First-principles data

Task: estimate the LDA result for Ge$_{6}$S$_{2}$Te$_{3}$Se (space group Cm, no. 8).
Answer: electron effective mass m* 0.18 mₑ

Task: estimate the optB88-vdW result for scandium arsenate (space group I4$_{1}$/a, no. 88).
Answer: electron effective mass m* 0.78 mₑ

Q: What does LDA give for CdSn$_{2}$I$_{6}$ (space group C2/m, no. 12)?
A: The electron effective mass m* is 0.44 mₑ.

Task: estimate the WC result for Sr2HfZrO6 (space group I4/m).
Answer: electron effective mass m* 0.66 mₑ

Q: What does r2SCAN+D3(BJ) give for H$_{2}$InCl$_{5}$ (space group P1, no. 1)?
A: The electron effective mass m* is 0.81 mₑ.

Q: What does mBJ give for LiTiPtAl (space group F-43m)?
A: The electron effective mass m* is 0.70 mₑ.

Q: What does PBEsol give for ordered Mg$_{0.5}$Hg$_{0.5}$O (space group R$\bar{3}$m, no. 166)?
A: The electron effective mass m* is 0.41 mₑ.

Task: estimate the HSE06 result for ordered YSc$_{0.5}$In$_{0.5}$N$_{2}$ (space group Cmmm, no. 65).
Answer: electron effective mass m* 0.32 mₑ

Q: What does PBEsol give for ordered Ba$_{0.5}$Sr$_{0.5}$AgTeF (space group P4mm, no. 99)?
A: The electron effective mass m* is 0.23 mₑ.

Task: estimate the sX-LDA result for Bi$_{4}$As$_{2}$S$_{3}$ (space group P$\bar{3}$m1, no. 164).
Answer: electron effective mass m* 0.12 mₑ

Task: estimate the BEEF-vdW result for PbB$_{2}$SO$_{2}$F$_{2}$ (space group Cm, no. 8).
Answer: electron effective mass m* 0.70 mₑ

Q: What does r2SCAN+D4 give for Ba$_{2}$La$_{4}$S$_{5}$O$_{3}$ (space group Cm, no. 8)?
A: The electron effective mass m* is 0.65 mₑ.

Q: What does r2SCAN give for Sn$_{3}$GeRuP$_{4}$ (space group P1, no. 1) (remark: doubtful)?
A: The electron effective mass m* is 0.23 mₑ.

Task: estimate the PBEsol result for Sr$_{3}$PtO$_{4}$ (space group I4/mmm, no. 139).
Answer: electron effective mass m* 0.78 mₑ

Q: What does r2SCAN give for Ba$_{3}$CaBiTe$_{2}$Br (space group Immm, no. 71) (remark: doubtful)?
A: The electron effective mass m* is 0.39 mₑ.

Task: estimate the r2SCAN+D3(BJ)-ATM result for Ba2Y2O5 (space group Ima2).
Answer: electron effective mass m* 0.56 mₑ